{"formula": "Sn3Zn2HgP6", "sg": "P-4m2, tetragonal", "case": "+2% biaxial strain in the (110) plane", "xc": "PW91", "average volume per atom [Å3/atom]": 25.1}